## monoclinic ordered Na0.5Li0.5NO3 in Pc, #7
r2SCAN results
theoretical density: 2.35 g/cm3
E_coh: 3.93 eV/atom